At the rVV10 level, a neutral Hf-on-Zr antisite in Hf2Zr2VS10 (C2/m) (30-atom cell, from the pure elements) (remark: doubtful: the cells may differ in a second way, such as a distortion that only some of them made, so their differences needn't come from the stated change) shows a formation energy E_f of -0.04 eV.

At the HSE06 level, a neutral W vacancy (site 1 of 3) in VW3CN3 (P3m1) (32-atom cell, from the pure elements) (remark: doubtful: it includes the strain energy of another functional's geometry) shows a formation energy E_f of 2.17 eV.

According to PET-OMAD-S (machine-learned potential), a neutral Ga vacancy defect (Vac_Ga) (5-fold site) in monoclinic Sc3Cu6Ga5 (No. 12) (relative to the pure elements, supercell of 28 atoms) has a formation energy E_f of 2.01 eV.

According to BEEF-vdW, a neutral Sc-on-Rh antisite defect (Sc_Rh) in cubic YScRhNi (No. 216) (relative to the pure elements, supercell of 32 atoms) (remark: doubtful: it includes the strain energy of another functional's geometry) has a formation energy E_f of 3.00 eV.

According to r2SCAN, a neutral Se self-interstitial (Se_i) in rhombohedral TiSn3S7Se (No. 160) (relative to the pure elements, supercell of 24 atoms) has a formation energy E_f of 1.67 eV.

At the PBEsol level, a neutral S self-interstitial (S_i) in triclinic Nb5S2 (No. 2) (S-rich environment, 28 atoms per supercell) shows a formation energy E_f of -0.52 eV.

According to MS1, a neutral P-on-Pd antisite (site 2 of 2) in CaPd2P2 (P2/m) (30-atom cell, from the pure elements) (remark: doubtful: it includes the strain energy of another functional's geometry) has a formation energy E_f of 2.59 eV.

At the r2SCAN level, a neutral Se vacancy defect (Vac_Se) (next to 1 Ta and 2 Zr) in a sheet of HfZrTa2Se8 (relative to the pure elements, supercell of 36 atoms) shows a formation energy E_f of 2.56 eV.

According to HSE06, a neutral As-on-In antisite (site 3 of 3) in In6N5As (P31m) (36-atom cell, from the pure elements) (remark: doubtful: it includes the strain energy of another functional's geometry) has a formation energy E_f of 2.13 eV.

According to AM05, a neutral Mo vacancy defect (Vac_Mo) (next to 7 Mo and 7 Nb) in rhombohedral Nb3Mo4 (No. 160) (Mo-rich environment, 28 atoms per supercell) (remark: doubtful: it includes the strain energy of another functional's geometry) has a formation energy E_f of 4.75 eV.

According to r2SCAN+rVV10, a neutral Au-on-Ag antisite defect (Au_Ag) in monoclinic AuAgCuIn3 (No. 12) (relative to the pure elements, supercell of 36 atoms) has a formation energy E_f of -0.35 eV.

According to PET-MAD-S 1.6 (machine-learned potential), a neutral Ge vacancy (site 2 of 9) in Ge9Si2C (P3m1) (48-atom cell, from the pure elements) has a formation energy E_f of 3.06 eV.

According to vdW-DF2, a neutral Te vacancy defect (Vac_Te) in tetragonal Hg4S2SeTe (No. 121) (relative to the pure elements, supercell of 32 atoms) (remark: doubtful: it includes the strain energy of another functional's geometry) has a formation energy E_f of 1.41 eV.

At the MS1 level, neutral Ar at an interstitial site (Ar_i) in monoclinic BaPtAs2O8 (No. 12) (relative to the pure elements, supercell of 36 atoms) (remark: doubtful: it includes the strain energy of another functional's geometry) shows a formation energy E_f of 2.13 eV.

At the PBEsol level, a neutral H interstitial in Y3Al2 (P4/mbm) (30-atom cell, Al-rich) shows a formation energy E_f of -1.03 eV.

According to BEEF-vdW, a neutral Pt vacancy defect (Vac_Pt) (site 1 of 5) in trigonal Pt5Se7Te3 (No. 156) (relative to the pure elements, supercell of 45 atoms) (remark: doubtful: it includes the strain energy of another functional's geometry) has a formation energy E_f of 1.45 eV.

At the PET-OMat-S (machine-learned potential) level, a neutral Sr vacancy defect (Vac_Sr) (8-fold site) in orthorhombic Sr5Ga2Sn (No. 69) (relative to the pure elements, supercell of 32 atoms) shows a formation energy E_f of 1.44 eV.

At the PBEsol level, a neutral vanadium vacancy defect (Va_V) (site 1 of 3) in monoclinic HfV3O8 (No. 8) (relative to the pure elements, supercell of 36 atoms) shows a formation energy E_f of 3.40 eV.

According to HSE06, a neutral Au-on-Ca antisite defect (Au_Ca) in monoclinic CaPdAu (No. 12) (relative to the pure elements, supercell of 36 atoms) (remark: doubtful: it includes the strain energy of another functional's geometry) has a formation energy E_f of 0.87 eV.

According to HSE06, a neutral N vacancy defect (Vac_N) in orthorhombic Ta4Ga2N (No. 55) (relative to the pure elements, supercell of 28 atoms) (remark: doubtful: it includes the strain energy of another functional's geometry) has a formation energy E_f of 3.73 eV.

At the r2SCAN+D3(BJ)-ATM level, a neutral S self-interstitial (S_i) in rhombohedral InGa3S4 (No. 160) (relative to the pure elements, supercell of 32 atoms) shows a formation energy E_f of 1.90 eV.

At the r2SCAN level, a neutral W vacancy in Ta2WSi2 (P4/mbm) (30-atom cell, from the pure elements) shows a formation energy E_f of 1.74 eV.

At the rev-vdW-DF2 level, a neutral S vacancy defect (Vac_S) (site 2 of 2) in rhombohedral TaS2H (No. 160) (relative to the pure elements, supercell of 28 atoms) shows a formation energy E_f of 2.90 eV.

According to r2SCAN, a neutral Al vacancy (next to 9 Al and 2 Mn) in MnCoAl12 (Amm2) (28-atom cell, from the pure elements) has a formation energy E_f of 1.63 eV.

At the r2SCAN+rVV10 level, a neutral Mo vacancy (site 3 of 4) in Mo4S2SeTe5 (P3m1) (36-atom cell, from the pure elements) shows a formation energy E_f of 4.05 eV.

At the MACE-MPA-0 (machine-learned potential) level, a neutral Sb-on-Te antisite (site 1 of 5) in a sheet of Bi2Sb2STe5 (20-atom cell, from the pure elements) shows a formation energy E_f of 0.69 eV.

At the r2SCAN+D3(BJ) level, a neutral Sr self-interstitial (Sr_i) in tetragonal strontium gallate (No. 122) (relative to the pure elements, supercell of 28 atoms) shows a formation energy E_f of 2.35 eV.

According to r2SCAN, a neutral Se vacancy defect (Va_Se) (next to 1 Fe, 1 Ga and 2 V) in rhombohedral V3FeGaSe8 (No. 160) (relative to the pure elements, supercell of 26 atoms) has a formation energy E_f of 1.80 eV.

According to MS0, a neutral Te vacancy (site 7 of 7) in CdHg6Te7 (Cm) (42-atom cell, from the pure elements) (remark: doubtful: it includes the strain energy of another functional's geometry) has a formation energy E_f of 1.67 eV.

At the PET-OMat-S (machine-learned potential) level, a neutral Pt vacancy defect (Vac_Pt) (site 2 of 3) in orthorhombic WPt5 (No. 65) (Pt-rich environment, 36 atoms per supercell) shows a formation energy E_f of 1.28 eV.

According to HSE06, a neutral S vacancy (site 3 of 6) in Sn2WMo2S10 (P1) (30-atom cell, from the pure elements) (remark: doubtful: it includes the strain energy of another functional's geometry) has a formation energy E_f of 0.98 eV.

According to SevenNet-l3i5 (machine-learned potential), a neutral Cs vacancy defect (Vac_Cs) in triclinic CsSnFBr2 (No. 2) (relative to the pure elements, supercell of 30 atoms) has a formation energy E_f of 3.17 eV.